At the GGA-PBE level, Hf2SrBaO6 in #123 (biaxially strained by +1.6% in the (001) plane, cell otherwise fixed) shows a theoretical Eg of 3.54 eV.
At the HSEsol level, Li3SbNi2O6 in C2/m (C2/m order with 67% unlike pairs) shows a theoretical Eg of 4.00 eV.